We ran PET-MAD-S 1.6 (machine-learned potential) on a (0 0 1) slab of W-Mo compound W3Mo4 in C2/m (5.2 Å thin film) and found that its surface energy is 3.46 J/m². When AgHF2 in R-3m is calculated with PBE+D4, the theoretical smallest direct gap is 1.679 eV. When a (1 1 0) slab of copper (5.1 Å thin film) is calculated with DFT (PBE), the density of states within about 0.2 eV of the Fermi level is 0.341 states/eV per atom. We ran DFT (PBEsol) on the Pt-Cu-Al compound Pt2CuAl6 in P-3m1 and found that its density of states within about 0.4 eV of the Fermi level is 0.334 states/eV per atom.